WNbS$_4$ (P2/m)
functional: r2SCAN+rVV10
remark: doubtful: the cell and its end members may not have kept one structure
mixing enthalpy with respect to P$\bar{3}$m1 NbS$_2$ and P$\bar{3}$m1 WS$_2$: 1.643 meV per atom

TiTlAuAg$_2$O$_4$ (P$\bar{4}$2m)
functional: mBEEF
hole effective mass (harmonic mean over directions): 1.335 m0

BaSrNF (R3m)
functional: PBEsol
remark: doubtful
hole effective mass (harmonic mean over directions): 4.884 m0

tetragonal MoTaV2Ge2 (P4mm)
functional: LAK
volume per atom: 15.4 Å3/atom

Cu$_4$SrBa (Immm)
functional: r2SCAN
DOS within ~0.2 eV of E$_F$: 0.392 states/eV per atom

monoclinic wolframite scandium niobate, uniaxial strain ε = +2% along [001]
functional: HISS
volume per atom: 11.5 Å3/atom

Al$_6$AuCa (P4/mmm)
functional: vdW-DF-cx
volume per atom: 19.7 Å3/atom

BeTe (beryllium telluride) (P4$_2$/mnm)
functional: r2SCAN
largest normal-mode wavenumber at the simulation cell's Brillouin-zone center: 503.9 cm-1